Crystal; Space group; Theory; Volume [Å³ per atom]
triclinic C15H13N5O; P-1, No. 2; r2SCAN+rVV10; 9.5
tetragonal Fr2USe4; I4/mmm, No. 139; r2SCAN+rVV10; 38.1
tetragonal K2Li2TiSe4; I-42m, No. 121; r2SCAN+rVV10; 32.1
orthorhombic V2Ru; Cmcm, No. 63; r²SCAN; 13.2
orthorhombic Mn2CoRu; Imm2, No. 44; r²SCAN; 13.0
monoclinic NbPd2Pt4; C2/m, No. 12; r²SCAN; 15.3
monoclinic Ni4AuGa; C2/m, No. 12; r²SCAN; 12.1
rhombohedral YMgPt4Ga2; R-3m, No. 166; r²SCAN; 17.0
Nd3Ga5O12; Ia-3d; r²SCAN; 12.3
tetragonal La2Sn3; P4/mbm, No. 127; r²SCAN; 30.8
tetragonal PdPt2AgB; P4/mmm, No. 123; r²SCAN; 14.6
rhombohedral Cs2NaV3F12; R-3, No. 148; r2SCAN+U; 16.4
tetragonal ThTcAsN; P4/nmm, No. 129; r²SCAN; 18.3
monoclinic Ba3GaI2; C2/m, No. 12; r2SCAN+rVV10; 43.7
tetragonal Ba2CuOsO6; I4/mmm, No. 139; r²SCAN; 13.3
C24H46Cl2P2Pd; P-1; r2SCAN+rVV10; 8.3